amorphous InGaO_x (In/Ga = 1/5), O atom (of a hydroxyl; neighbours Ga at 1.91 Å (which has 4 O), Ga at 1.97 Å (5 O); H at 0.999 Å; 1.0 Å from the defect) at interstitial H (charge +1; as a hydroxyl; nearest metals Ga at 2.3 Å, Ga at 2.4 Å, Ga at 2.5 Å, In at 3.1 Å and In at 3.2 Å), smeared by 1 eV, energy axis anchored to the peak position measured for ZnO / r²SCAN with a full core hole (remark: not checked against measurements; a learned potential made the glass) / peak cross-section of the O K-edge absorption (1st of 2 peaks): 0.97 Mb / peak cross-section of the O K-edge absorption (2nd of 2 peaks): 1.77 Mb
amorphous GaZnO_x (Ga/Zn = 1/1), O atom (neighbours Ga at 1.82 Å (which has 4 O), Zn at 1.89 Å (4 O), Zn at 1.96 Å (4 O)), melt-quench model no. 4, without defects, 1 eV smearing, energy calibration from the experimental ZnO peak position / LAK with a full core hole on r²SCAN geometries (remark: not checked against measurements; a learned potential made the glass) / peak cross-section of the O K-edge absorption (1st of 4 peaks): 0.98 Mb / peak cross-section of the O K-edge absorption (2nd of 4 peaks): 0.95 Mb / peak cross-section of the O K-edge absorption (3rd of 4 peaks): 0.39 Mb / peak cross-section of the O K-edge absorption (4th of 4 peaks): 0.45 Mb
amorphous indium gallium zinc oxide with an atomic ratio of In:Ga:Zn = 3:2:1, O atom (of a hydroxyl; neighbours Zn at 2.14 Å (which has 5 O), In at 2.18 Å (5 O), In at 2.36 Å (6 O), In at 2.50 Å (6 O); H at 0.978 Å; 0.98 Å from the defect) at interstitial H (charge +1; as a hydroxyl; nearest metals In at 2.3 Å, In at 2.5 Å, In at 2.6 Å, Zn at 2.7 Å and In at 2.8 Å), smeared by 1 eV, energy axis anchored to the peak position measured for ZnO / r²SCAN with half a core hole (remark: not checked against measurements; a learned potential made the glass) / peak cross-section of the O K-edge absorption (1st of 3 peaks): 0.53 Mb / peak cross-section of the O K-edge absorption (2nd of 3 peaks): 1.26 Mb / peak cross-section of the O K-edge absorption (3rd of 3 peaks): 1.29 Mb
amorphous GaZnO_x (Ga/Zn = 1/2), O atom (neighbours Zn at 1.90 Å (which has 4 O), Zn at 1.92 Å (4 O), Zn at 1.93 Å (4 O)), melt-quench model no. 7, without defects, 1 eV smearing, energy calibration from the experimental ZnO peak position / r²SCAN with half a core hole (remark: not checked against measurements; a learned potential made the glass) / peak cross-section of the O K-edge absorption (1st of 2 peaks): 1.03 Mb / peak cross-section of the O K-edge absorption (2nd of 2 peaks): 0.85 Mb
amorphous GaZnO_x (Ga/Zn = 1/5), O atom (neighbours Zn at 1.82 Å (which has 3 O), Zn at 1.98 Å (4 O), Zn at 2.03 Å (4 O), Zn at 2.03 Å (4 O); 3.03 Å from the defect) at an O vacancy (charge +2; the missing O was bonded to 5 Zn; nearest metals Zn at 2.3 Å, Zn at 2.3 Å, Zn at 2.4 Å, Zn at 2.6 Å and Zn at 2.7 Å), smeared by 1 eV, energy axis anchored to the peak position measured for ZnO / r²SCAN with half a core hole (remark: not checked against measurements; a learned potential made the glass; includes a lasting rearrangement of the glass) / peak cross-section of the O K-edge absorption (1st of 4 peaks): 1.07 Mb / peak cross-section of the O K-edge absorption (2nd of 4 peaks): 1.07 Mb / peak cross-section of the O K-edge absorption (3rd of 4 peaks): 0.64 Mb / peak cross-section of the O K-edge absorption (4th of 4 peaks): 0.58 Mb
reduced-density amorphous InGaZnO$_{4}$ (ρ = 5.53 g cm⁻³), O atom (neighbours In at 2.08 Å (which has 6 O), In at 2.12 Å (5 O), In at 2.22 Å (6 O)), melt-quench model no. 5, without defects, 1 eV smearing, energy calibration from the experimental ZnO peak position / r²SCAN with a full core hole (remark: not checked against measurements; a learned potential made the glass) / peak cross-section of the O K-edge absorption (1st of 3 peaks): 1.15 Mb / peak cross-section of the O K-edge absorption (2nd of 3 peaks): 0.78 Mb / peak cross-section of the O K-edge absorption (3rd of 3 peaks): 0.45 Mb
amorphous In-Ga oxide (In:Ga = 1:1), O atom (neighbours Ga at 1.90 Å (which has 4 O), Ga at 1.96 Å (4 O), In at 2.13 Å (5 O)), defect-free, quenched sample 8, 1 eV broadening, energy scale calibrated to ZnO's measured peak / r²SCAN with half a core hole (remark: not checked against measurements; a learned potential made the glass) / peak cross-section of the O K-edge absorption (1st of 2 peaks): 0.97 Mb / peak cross-section of the O K-edge absorption (2nd of 2 peaks): 1.46 Mb
amorphous indium gallium zinc oxide with an atomic ratio of In:Ga:Zn = 1:3:6, O atom (neighbours Ga at 1.87 Å (which has 4 O), Ga at 1.94 Å (4 O), Zn at 2.02 Å (4 O), In at 2.28 Å (6 O)), melt-quench model no. 6, without defects, 1 eV smearing, energy calibration from the experimental ZnO peak position / r²SCAN with a full core hole (remark: not checked against measurements; a learned potential made the glass) / peak cross-section of the O K-edge absorption (1st of 2 peaks): 1.03 Mb / peak cross-section of the O K-edge absorption (2nd of 2 peaks): 1.22 Mb